- PbCaNb2O6 (P4/mmm): revTPSS density of states within about 0.2 eV of the Fermi level 0.323 states/eV per atom
- BaFe2HfO6 (R3), +1% biaxial strain in the (10-10) plane: DFT-PBE (remark: doubtful) mean electron effective mass 7.27 m_e
- gallium selenide, ultrathin sheet: rSCAN electron affinity 3.70 eV
- FeCo₂Ni₃ (C2/m, monoclinic): DFT-PBE net magnetic moment 1.31 μB/atom
- Cd₂Hg₃Se₂Te₃ (Imm2, orthorhombic), biaxially strained by +3% in the (001) plane: DFT-PBE energy relative to the unstrained cell 6.825 meV/atom, mean in-plane stress, positive in tension 1.047 GPa
- Nb₂Mo₂SSe₇ (P3m1, trigonal), +1.6% axial strain in the [1-100] direction: PBE+D3(BJ) density of states within about 0.4 eV of the Fermi level 0.383 states/eV per atom, energy relative to the unstrained cell 2.290 meV/atom, uniaxial stress, positive in tension 2.390 GPa
- orthorhombic TiNiSi (Pnma, orthorhombic), ε = +3% along [010], all other strain components zero: DFT-PBE mean distance to the nearest neighbour 2.433 Å, shortest distance from Si to its first shell of neighbours 2.341 Å, longest distance from Si to its first shell of neighbours 2.679 Å
- MnCuAg2 (P4/mmm): MACE-MPA-0 (machine-learned potential) (remark: not the ground state) volume 16.0 Å³/atom
- Si3C (P-4m2), +1.2% biaxial strain in the (001) plane: GFN1-xTB (tight binding) (remark: without LO-TO splitting) highest zone-center phonon frequency 517 cm-1
- Mo2CrN3 (R-3c): DFT-PBE (remark: doubtful: it includes the strain energy of another functional's geometry) energy relative to the R-3 order 13.74 meV/atom
- TaMo₅ (P2/m, monoclinic), -1.5% axial strain in the [010] direction: EAM (force field) volume 15.9 Å³/atom
- Zn₃SeTe₂ (P-3m1, trigonal): SevenNet-l3i5 (machine-learned potential) volume 22.5 Å³/atom
- Zr2PtNi (Amm2), +1.5% biaxial strain in the (001) plane: PET-OMAD-S (machine-learned potential) energy relative to the unstrained cell 4.214 meV/atom, mean in-plane stress, positive in tension 2.433 GPa
- In₆Ga₂Se₅S₃ (Pm, monoclinic), biaxially strained by -0.8% in the (001) plane: PBE+D3(BJ) lattice constant a 6.712 Å, lattice constant b 3.864 Å, lattice constant c 16.52 Å, density 5.112 g/cm³, mean distance to the nearest neighbour 2.514 Å, shortest distance from In to its first shell of neighbours 2.511 Å
- CdTe (I4/mmm): DFT (LDA) (remark: doubtful) density of states within about 0.4 eV of the Fermi level 0.356 states/eV per atom
- In₂GaAlO₆ (Cm, monoclinic): SevenNet-l3i5+D3(BJ) (machine-learned potential) shear modulus (Hill average) 50.14 GPa, Young's modulus (Hill average) 136.3 GPa, Poisson's ratio (Hill average) 0.359, longitudinal speed of sound in a polycrystal 6.219 km/s, transverse speed of sound in a polycrystal 2.913 km/s, elastic Debye temperature 428.0 K